Simulation summary

Formula, Method, Remark, Excess energy of B on a substitutional site over the most favorable B configuration there [eV], "Relative energy of interstitial B, referenced to the most stable B state there [eV]"
B diffusion along the Σ5 (001) twist grain boundary in bcc Mo, RPBE, the same calculation in r2SCAN missed its lab check, 0.95, 0.00
B diffusion along the (10-12)[1-210] symmetric tilt grain boundary in hcp Ru, GGA-PBEsol, the same calculation in r2SCAN missed its lab check, 0.26, 0.00
B diffusion within the Σ5 symmetric tilt grain boundary with (310) boundary plane and [001] tilt axis in fcc Ir, r²SCAN, this method missed its lab check, 1.14, 0.00
B diffusion along the Σ3 (111)[1-10] symmetric tilt grain boundary in fcc Cu, RPBE, the same calculation in r2SCAN missed its lab check, 0.39, 0.00